Simulation summary

With transition-state theory on r2SCAN+rVV10, we obtain for HfCl4 adsorbed on a full inhibitor layer of phenylphosphonic acid (bound by PhPO3H2 → PC6H6O3* + ½ H2; 4.7 per nm²), less one molecule per cell, on bare Cu(111) (1.48 nm² cell) (remark: not checked against measurements; it binds more strongly between the inhibitors; with estimated vibrations) an Arrhenius activation energy of molecular desorption at 250 °C of 0.51 eV, a log10 of the prefactor of molecular desorption in s⁻¹ at 250 °C of 16.5, a log10[k$_{des}$,mol (s⁻¹)] at 150 °C of 10.4, a log10[k$_{des}$,mol (s⁻¹)] at 250 °C of 11.6 and a log10[k$_{des}$,mol (s⁻¹)] at 350 °C of 12.4.

With transition-state theory on optB88-vdW//r2SCAN+rVV10, we obtain for MoOF4 adsorbed on a full inhibitor layer of acetic acid (bound by AcOH → C2H3O* + O* + ½ H2; 3.9 per nm²) on bare Mo(110) (1.54 nm² cell) (remark: not checked against measurements; with estimated vibrations) an Arrhenius activation energy of molecular desorption at 400 °C of 1.51 eV, a log10[k$_{des}$,mol (s⁻¹)] at 250 °C of 2.6, a log10[k$_{des}$,mol (s⁻¹)] at 400 °C of 5.9 and a log10[k$_{des}$,mol (s⁻¹)] at 550 °C of 7.9.

Calculations on trichloro(cyclopentadienyl)hafnium adsorbed on a full inhibitor layer of butanethiol (bound by BuSH + OH* → C4H9S* + H2O; 3.3 per nm²) on amorphous HfO$_{2}$ with 6.7 OH/nm² (surface cell area 1.19 nm²) with transition-state theory on optB88-vdW//r2SCAN+rVV10 (remark: not checked against measurements; one patch of a glass that a learned potential made; with estimated vibrations) yield an Arrhenius activation energy of molecular desorption at 250 °C of 1.47 eV, a log10[k$_{des}$,mol (s⁻¹)] at 150 °C of 1.4, a log10[k$_{des}$,mol (s⁻¹)] at 250 °C of 4.8 and a log10[k$_{des}$,mol (s⁻¹)] at 350 °C of 7.0.

Calculations on bis(acetylacetonato)dioxomolybdenum adsorbed on H-capped silicon (100)-(2×1) surface, one H on each atom of the dimers (surface cell area 2.36 nm²) with transition-state theory on optB88-vdW//r2SCAN+rVV10 (remark: not checked against measurements) yield an Arrhenius activation energy of molecular desorption at 250 °C of 0.91 eV, a log10[k$_{des}$,mol (s⁻¹)] at 150 °C of 7.0, a log10[k$_{des}$,mol (s⁻¹)] at 250 °C of 9.1, a log10[k$_{des}$,mol (s⁻¹)] at 350 °C of 10.5 and a log10[k$_{des}$,mol (s⁻¹)] at 450 °C of 11.5.

Calculations on (dimethylamino)trimethylsilane adsorbed on distorted cubic TaN(100), bare (surface cell area 1.54 nm²) with transition-state theory on optB88-vdW//r2SCAN+rVV10 (remark: not checked against measurements; a structure isn't fully relaxed; its electronic state is in doubt; the ideal slab's distortion is peculiar to this cell) yield an Arrhenius activation energy of molecular desorption at 250 °C of 1.13 eV, a log10[k$_{des}$,mol (s⁻¹)] at 150 °C of 6.4, a log10[k$_{des}$,mol (s⁻¹)] at 250 °C of 9.0, a log10[k$_{des}$,mol (s⁻¹)] at 350 °C of 10.7 and a log10[k$_{des}$,mol (s⁻¹)] at 450 °C of 12.0.

Calculations on tetrakis(dimethylamido)molybdenum adsorbed on a-WO$_{3}$ with 4.1 OH/nm² (W native oxide model) (surface cell area 1.46 nm²) with transition-state theory on rev-vdW-DF2//r2SCAN+rVV10 (remark: not checked against measurements; one patch of a glass that a learned potential made) yield an Arrhenius activation energy of molecular desorption at 250 °C of 1.65 eV, a log10[k$_{des}$,mol (s⁻¹)] at 150 °C of 1.5, a log10[k$_{des}$,mol (s⁻¹)] at 250 °C of 5.3, a log10[k$_{des}$,mol (s⁻¹)] at 350 °C of 7.8 and a log10[k$_{des}$,mol (s⁻¹)] at 450 °C of 9.6.

With transition-state theory on optB88-vdW//r2SCAN+rVV10, we obtain for dicarbonyl(cyclopentadienyl)cobalt adsorbed on a full inhibitor layer of aniline (bound by aniline → C6H6N* + ½ H2; 2.0 per nm²), less one molecule per cell, on clean Co(0001) surface (surface cell area 1.47 nm²) (remark: not checked against measurements; with estimated vibrations) an Arrhenius activation energy of molecular desorption at 250 °C of 2.69 eV, a log10[k$_{des}$,mol (s⁻¹)] at 150 °C of -13.5, a log10[k$_{des}$,mol (s⁻¹)] at 250 °C of -7.3 and a log10[k$_{des}$,mol (s⁻¹)] at 350 °C of -3.1.

With transition-state theory on rev-vdW-DF2//r2SCAN+rVV10, we obtain for trimethylgallium adsorbed on a full inhibitor layer of aniline (bound by aniline → C6H6N* + ½ H2; 4.5 per nm²), less one molecule per cell, on bare (100) face of TiN (surface cell area 1.78 nm²) (remark: not checked against measurements; with estimated vibrations) an Arrhenius activation energy of molecular desorption at 250 °C of 0.56 eV, a log10[k$_{des}$,mol (s⁻¹)] at 150 °C of 9.4, a log10[k$_{des}$,mol (s⁻¹)] at 250 °C of 10.7 and a log10[k$_{des}$,mol (s⁻¹)] at 350 °C of 11.6.

With transition-state theory on optB88-vdW//r2SCAN+rVV10, we obtain for dimethylbis(methylcyclopentadienyl)hafnium adsorbed on a full inhibitor layer of aniline (bound by aniline → C6H6N* + ½ H2; 2.7 per nm²) on bare W(110) (1.48 nm² cell) (remark: not checked against measurements; with estimated vibrations) an Arrhenius activation energy of molecular desorption at 250 °C of 0.92 eV, a log10[k$_{des}$,mol (s⁻¹)] at 150 °C of 7.4, a log10[k$_{des}$,mol (s⁻¹)] at 250 °C of 9.5 and a log10[k$_{des}$,mol (s⁻¹)] at 350 °C of 10.9.

With transition-state theory on ωB97M-V//r2SCAN+rVV10, we obtain for methoxo(methyl)bis(methylcyclopentadienyl)hafnium adsorbed on α-cristobalite SiO2(101) with 4.9 single silanols per nm² (1.63 nm² cell) (remark: not checked against measurements) an Arrhenius activation energy of molecular desorption at 250 °C of 1.08 eV, a log10[k$_{des}$,mol (s⁻¹)] at 150 °C of 6.6, a log10[k$_{des}$,mol (s⁻¹)] at 250 °C of 9.1, a log10[k$_{des}$,mol (s⁻¹)] at 350 °C of 10.8 and a log10[k$_{des}$,mol (s⁻¹)] at 450 °C of 12.0.

Calculations on RuO4 adsorbed on a full inhibitor layer of butyltrihydroxysilane (bound by Si(nBu)(OH)3 → SiC4H11O3* + ½ H2; 5.1 per nm²), less one molecule per cell, on clean Ru(0001) surface (surface cell area 1.57 nm²) with transition-state theory on r2SCAN+rVV10 (remark: not checked against measurements; the adsorbed precursor is ionized, so this holds only at about one per cell; the reference layer relaxed to a lower form; with estimated vibrations) yield an Arrhenius activation energy of molecular desorption at 250 °C of 1.16 eV, a log10 of the prefactor of molecular desorption in s⁻¹ at 250 °C of 15.4, a log10[k$_{des}$,mol (s⁻¹)] at 150 °C of 1.5, a log10[k$_{des}$,mol (s⁻¹)] at 250 °C of 4.2 and a log10[k$_{des}$,mol (s⁻¹)] at 350 °C of 6.0.

With transition-state theory on rev-vdW-DF2//r2SCAN+rVV10, we obtain for MoCl5 adsorbed on a full inhibitor layer of ethanol (bound by EtOH + OH* → C2H5O* + H2O; 4.5 per nm²), less one molecule per cell, on hydroxylated monoclinic ZrO$_{2}$($\bar{1}$11) facet bearing 4.5 bridging OH groups per square nanometer (surface cell area 1.33 nm²) (remark: not checked against measurements; with estimated vibrations) an Arrhenius activation energy of molecular desorption at 400 °C of 1.36 eV, a log10[k$_{des}$,mol (s⁻¹)] at 250 °C of 4.6, a log10[k$_{des}$,mol (s⁻¹)] at 400 °C of 7.6 and a log10[k$_{des}$,mol (s⁻¹)] at 550 °C of 9.4.

With transition-state theory on HSE06-D3(BJ)//r2SCAN+rVV10, we obtain for bis(ethylbenzene)molybdenum adsorbed on amorphous Si$_{2}$N$_{2}$O functionalized with NH$_{2}$ at 1.7/nm², OH at 3.4/nm² and NH at 3.4/nm² (surface cell area 1.18 nm²) (remark: not checked against measurements; one patch of a glass that a learned potential made; the slab has a lower form) an Arrhenius activation energy of molecular desorption at 250 °C of 0.96 eV, a log10[k$_{des}$,mol (s⁻¹)] at 150 °C of 6.5, a log10[k$_{des}$,mol (s⁻¹)] at 250 °C of 8.7, a log10[k$_{des}$,mol (s⁻¹)] at 350 °C of 10.2 and a log10[k$_{des}$,mol (s⁻¹)] at 450 °C of 11.2.

With transition-state theory on optB88-vdW//r2SCAN+rVV10, we obtain for MoO2Cl2 adsorbed on a full inhibitor layer of butanethiol (bound by BuSH → C4H9S* + ½ H2; 6.5 per nm²), less one molecule per cell, on bare (110) face of NiAl (surface cell area 0.92 nm²) (remark: not checked against measurements; it binds more strongly between the inhibitors; the adsorbed precursor is ionized, so this holds only at about one per cell; the reference layer relaxed to a lower form; with estimated vibrations) an Arrhenius activation energy of molecular desorption at 400 °C of 0.84 eV, a log10[k$_{des}$,mol (s⁻¹)] at 250 °C of 8.3, a log10[k$_{des}$,mol (s⁻¹)] at 400 °C of 10.2 and a log10[k$_{des}$,mol (s⁻¹)] at 550 °C of 11.3.

With transition-state theory on optB88-vdW//r2SCAN+rVV10, we obtain for MoCl5 adsorbed on a full inhibitor layer of ethanol (bound by EtOH → C2H5O* + H*; 5.1 per nm²) on bare TiSi$_{2}$(001) in the C54 phase (surface cell area 1.57 nm²) (remark: not checked against measurements; the adsorbed precursor is ionized, so this holds only at about one per cell; the slab has a lower form; with estimated vibrations) an Arrhenius activation energy of molecular desorption at 400 °C of 1.30 eV, a log10[k$_{des}$,mol (s⁻¹)] at 250 °C of 4.3, a log10[k$_{des}$,mol (s⁻¹)] at 400 °C of 7.1 and a log10[k$_{des}$,mol (s⁻¹)] at 550 °C of 8.9.

Calculations on H2 adsorbed on Cu$_{2}$O(100) with 5.6 μ-OH/nm² (a copper native-oxide model) bearing the O-WF$_{5}$* product of O-H* + WF$_{6}$ → O-WF$_{5}$* + HF (surface cell area 1.43 nm²) with transition-state theory on HSE06-D3(BJ)//r2SCAN+rVV10 (remark: not checked against measurements) yield an Arrhenius activation energy of molecular desorption at 250 °C of 0.02 eV, a log10[k$_{des}$,mol (s⁻¹)] at 150 °C of 12.7, a log10[k$_{des}$,mol (s⁻¹)] at 250 °C of 12.7, a log10[k$_{des}$,mol (s⁻¹)] at 350 °C of 12.8 and a log10[k$_{des}$,mol (s⁻¹)] at 450 °C of 12.8.

Calculations on MoO2Cl2 adsorbed on a full inhibitor layer of aniline (bound by aniline → aniline*; 1.3 per nm²) on clean Ir(111) surface (surface cell area 1.59 nm²) with transition-state theory on optB88-vdW//r2SCAN+rVV10 (remark: not checked against measurements; with estimated vibrations) yield an Arrhenius activation energy of molecular desorption at 400 °C of 2.26 eV, a log10[k$_{des}$,mol (s⁻¹)] at 250 °C of -3.9, a log10[k$_{des}$,mol (s⁻¹)] at 400 °C of 1.0 and a log10[k$_{des}$,mol (s⁻¹)] at 550 °C of 4.1.

Calculations on MoCl5 adsorbed on a full inhibitor layer of (dimethylamino)trimethylsilane (bound by SiMe3(NMe2) + H* → SiC3H9* + C2H7N; 2.3 per nm²), less one molecule per cell, on hydroxylated rutile SnO2(110), with 4.7 terminal OH and 4.7 bridging OH per nm² (1.29 nm² cell) with transition-state theory on rev-vdW-DF2//r2SCAN+rVV10 (remark: not checked against measurements; sensitive to the slab's thickness; with estimated vibrations) yield an Arrhenius activation energy of molecular desorption at 400 °C of 1.13 eV, a log10[k$_{des}$,mol (s⁻¹)] at 250 °C of 6.7, a log10[k$_{des}$,mol (s⁻¹)] at 400 °C of 9.1 and a log10[k$_{des}$,mol (s⁻¹)] at 550 °C of 10.7.

With transition-state theory on r2SCAN+rVV10, we obtain for WOCl4 adsorbed on a full inhibitor layer of (dimethylamino)trimethylsilane (bound by SiMe3(NMe2) + H* → SiC3H9* + C2H7N; 2.7 per nm²) on amorphous Al$_{2}$O$_{3}$ with 7.2 OH/nm² (surface cell area 1.11 nm²) (remark: not checked against measurements; one patch of a glass that a learned potential made; the slab has a lower form; with estimated vibrations) an Arrhenius activation energy of molecular desorption at 400 °C of 0.56 eV, a log10 of the prefactor of molecular desorption in s⁻¹ at 400 °C of 16.7, a log10[k$_{des}$,mol (s⁻¹)] at 250 °C of 11.3 and a log10[k$_{des}$,mol (s⁻¹)] at 400 °C of 12.6.

Calculations on MoCl5 adsorbed on a full inhibitor layer of butylphosphonic acid (bound by BuPO3H2 + OH* → PC4H10O3* + H2O; 3.4 per nm²) on a-MoO$_{3}$ with 4.1 OH/nm² (Mo native oxide model) (surface cell area 1.46 nm²) with transition-state theory on optB88-vdW//r2SCAN+rVV10 (remark: not checked against measurements; one patch of a glass that a learned potential made; with estimated vibrations) yield an Arrhenius activation energy of molecular desorption at 400 °C of 1.14 eV, a log10[k$_{des}$,mol (s⁻¹)] at 250 °C of 6.4, a log10[k$_{des}$,mol (s⁻¹)] at 400 °C of 8.9 and a log10[k$_{des}$,mol (s⁻¹)] at 550 °C of 10.4.

Calculations on bis(ethylcyclopentadienyl)ruthenium adsorbed on a full inhibitor layer of pinacolborane (bound by HBpin + H* → BC6H12O2* + H2; 1.7 per nm²), less one molecule per cell, on amorphous Si3N4 with 4.3 NH2 and 4.3 NH per nm² (1.16 nm² cell) with transition-state theory on HSE06-D3(BJ)//r2SCAN+rVV10 (remark: not checked against measurements; one patch of a glass that a learned potential made; the slab has a lower form; with estimated vibrations) yield an Arrhenius activation energy of molecular desorption at 250 °C of 1.13 eV, a log10[k$_{des}$,mol (s⁻¹)] at 150 °C of 4.7, a log10[k$_{des}$,mol (s⁻¹)] at 250 °C of 7.3 and a log10[k$_{des}$,mol (s⁻¹)] at 350 °C of 9.1.

With transition-state theory on optB88-vdW//r2SCAN+rVV10, we obtain for bis(cyclopentadienyl)ruthenium adsorbed on bare (100) face of TiC (surface cell area 1.21 nm²) (remark: not checked against measurements) an Arrhenius activation energy of molecular desorption at 250 °C of 0.59 eV, a log10[k$_{des}$,mol (s⁻¹)] at 150 °C of 8.9, a log10[k$_{des}$,mol (s⁻¹)] at 250 °C of 10.2, a log10[k$_{des}$,mol (s⁻¹)] at 350 °C of 11.1 and a log10[k$_{des}$,mol (s⁻¹)] at 450 °C of 11.8.

Calculations on Si2H6 adsorbed on H-capped germanium (100)-(2×1) surface, one H on each atom of the dimers (surface cell area 1.28 nm²) with transition-state theory on optB88-vdW//r2SCAN+rVV10 (remark: not checked against measurements) yield an Arrhenius activation energy of molecular desorption at 250 °C of 0.35 eV, a log10[k$_{des}$,mol (s⁻¹)] at 150 °C of 11.3, a log10[k$_{des}$,mol (s⁻¹)] at 250 °C of 12.1, a log10[k$_{des}$,mol (s⁻¹)] at 350 °C of 12.7 and a log10[k$_{des}$,mol (s⁻¹)] at 450 °C of 13.0.

With transition-state theory on HSE06-D3(BJ)//r2SCAN+rVV10, we obtain for tetrakis(dimethylamido)hafnium adsorbed on a full inhibitor layer of butylphosphonic acid (bound by BuPO3H2 → PC4H10O3* + H*; 2.8 per nm²) on wurtzite-structure (B4) CoO(0001) with 5.7 bridging OH per nm², standing in for the native oxide of cobalt (surface cell area 1.40 nm²) (remark: not checked against measurements; with estimated vibrations) an Arrhenius activation energy of molecular desorption at 250 °C of 0.90 eV, a log10[k$_{des}$,mol (s⁻¹)] at 150 °C of 8.4, a log10[k$_{des}$,mol (s⁻¹)] at 250 °C of 10.4 and a log10[k$_{des}$,mol (s⁻¹)] at 350 °C of 11.8.